α-cristobalite SiO₂(101) slab bearing 4.9 single silanols (≡Si-OH) per square nanometer of surface, band of the Mo-O stretch of O bonded to Mo and Si (mixed with the Si-O stretch of O bonded to Mo and Si; one mode per cell) at the reacting site before the step O-MoCl4* + N2H4 → O-MoCl3(NHNH2)* + HCl (earlier: MoCl5 binds at O-H and loses Cl as HCl), 1.6 nm² supercell by GGA-PBEsol -> mean internuclear distance r of the bonds taking part in the stretch 1.792 Å